LAK on r²SCAN geometries predicts that an In atom (bonded to 4 O at 2.02 to 2.10 Å) in InGaZnO<sub>4</sub> in a low-density amorphous state at 4.75 g/cm³ (no defects, quench #4) (remark: such values missed their lab check, which had only other elements; a learned potential made the glass) has a quadrupole coupling C_Q of ¹¹⁵In of 332 MHz.